r2SCAN predicts that the Au(Al) defect in cubic ordered In0.25Al0.75As (space group P-43m) (atomically ordered alloy) has a QTAIM charge of the Au atom with the defect in the +1 charge state of -0.19 e, a QTAIM charge of the Au atom with the defect in the -1 charge state of -0.23 e and a QTAIM charge of the Au atom with the defect in the -2 charge state of -0.29 e.
r2SCAN+rVV10 gives Au on Ge's site in alpha-GeSe (space group Pnma) a QTAIM charge of the Au atom with the defect in the 0 charge state of 0.04 e, a QTAIM charge of the Au atom with the defect in the -1 charge state of -0.04 e and a QTAIM charge of the Au atom with the defect in the -3 charge state of -0.35 e.